With r²SCAN, we obtain for orthorhombic La$_{3}$Au$_{3}$Zn$_{8}$ [Immm] a colour CIELAB (L*) of 83, a colour CIELAB (a*) of 1, a colour CIELAB (b*) of 0.00 and a colour CIELAB (C*) of 1.
With r²SCAN, we obtain for Yb2Co17 [P63/mmc] an energy of formation of 0.0 eV/atom.
With r²SCAN+rVV10, we obtain for K3NdY2Se6 [C2/m] (remark: 4f levels left out) an energy above hull of 3 meV/atom and a density of 4.33 g/cm³.
With r²SCAN, we obtain for tetragonal LaRh$_{2}$GaSb [P4/nmm] an energy of formation of -0.9 eV/atom.